slab model of the tetragonal Hf0.5Zr0.5O2 (101) surface (P42/nmc, free-standing, 6 cation layers), hkl w.r.t. the 3.6 × 3.6 × 5.2 Å cell, planes alternately Hf and Zr, clean surfaces, 2 Sm_Hf and 1 V_O in a 45 Å² lateral cell, dopants at the film centre by r2SCAN+rVV10 (remark: not checked against measurements; the doped film is only metastable) -> mean Sm ECoN 7.4, ⟨d_bond⟩ of Sm 2.359 Å, average Bader effective charge of Sm 2.15 e, minimum Sm–Sm separation 3.55 Å, minimum distance r_min from Sm to the O vacancy site 4.07 Å, average change in the vectors between bonded atoms far from any dopant 0.14 Å
vacuum-separated ZrO2 (001) slab containing 6 cation planes and constructed from the non-centrosymmetric orthorhombic structure (space group Pca2_1), c-axis polarization, 1×2 cell (53 Å²) containing 1 O vacancy and 2 Sm in place of Zr, the dopants in the outermost cation plane on the P+ side, with 2 OH⁻ adsorbed on P+ and 2 H⁺ on P− by r2SCAN+rVV10 (remark: not checked against measurements; includes a lasting rearrangement of the host) -> mean Sm ECoN 6.1, ⟨d_bond⟩ of Sm 2.375 Å, average Bader effective charge of Sm 2.17 e, minimum Sm–Sm separation 3.62 Å, minimum distance r_min from Sm to the O vacancy site 2.40 Å, average change in the vectors between bonded atoms far from any dopant 0.02 Å